{"formula": "amorphous In-Ga-Zn oxide (In:Ga:Zn = 2:1:2)", "case": "O atom (bonded to 3 In and 1 Zn; 3.31 Å from the defect) at an O vacancy (charge +2; the missing O was bonded to 2 In, 1 Ga and 1 Zn; nearest metals Ga at 2.1 Å, Zn at 2.4 Å, In at 2.4 Å, In at 2.7 Å and Ga at 3.0 Å)", "xc": "r2SCAN", "remark": "such values missed their lab check; a learned potential made the glass; includes a lasting rearrangement of the glass; the sign means little, as η is near 1", "nuclear quadrupole coupling constant C_Q of ¹⁷O [MHz]": 1.50, "asymmetry parameter of the nuclear quadrupole interaction": 0.97}